{"formula": "MgPdAl6", "sg": "P4/mmm", "xc": "DFT (r2SCAN)", "atomic volume [Å³ per atom]": 18.6}
{"formula": "cubic GaTi3N4", "sg": "No. 221", "xc": "r²SCAN+rVV10", "atomic volume [Å³ per atom]": 9.5}
{"formula": "triclinic GaSe2", "sg": "No. 2", "xc": "r²SCAN+rVV10", "atomic volume [Å³ per atom]": 25.6}
{"formula": "tetragonal Ni4Cu5", "sg": "No. 139", "xc": "DFT (r2SCAN)", "atomic volume [Å³ per atom]": 11.0}